| Formula | Space group | Method | Calculated widest gap near the Fermi level [eV] | Calculated gap between filled and empty levels [eV] |
|---|---|---|---|---|
| orthorhombic aluminium vanadate | Pnc2 | LDA+U | 2.108 | 2.108 |